First-principles data

We ran r2SCAN and HSE06 on orthorhombic Sr2GdCu2GaO7 [Ima2] and found that its static dielectric constant is 13.9.
We ran r2SCAN+U on triclinic SrV2(P2O7)2 [P-1] (at 300 K) and found that its cutoff frequency for 50% of the phonon heat transport is 87 cm⁻¹ and its cutoff frequency for 90% of the phonon heat transport is 323 cm⁻¹.